r²SCAN gives Ba3 O8 Ru2 (C2/m) a mean atomic volume of 16.6 Å^3/atom. r²SCAN predicts that the (100) Pd4 Y2 Zn3 surface (Cmce) has a WF of 4.04 eV.